First-principles data

| Crystal | Space group | Case | Theory | Result |
|---|---|---|---|---|
| ordered PbS0.5Se0.25Te0.25 | I-4m2, no. 119 | 1 GPa | HSE | calculated energy gap 0.48 eV |
| Li2SrSnSe4 | I-42m, no. 121 | - | LDA | mean atomic volume 23.9 Å^3/atom |